Simulation summary

Formula, Space group, System, Theory, Result
La₃BiSe₂, P3̄m1, "selenium-site iodine, 1 in every 8 substituted", DFT-PBEsol, electronic DOS in a window of about ±0.4 eV centered on the Fermi energy 0.534 states/eV per atom
Li2ReO3, R-3c, -, optB88-vdW, electronic DOS in a window of about ±0.4 eV centered on the Fermi energy 0.496 states/eV per atom; spin polarization near the Fermi level -0.63 %; largest on-site spin moment 0.524 Bohr magnetons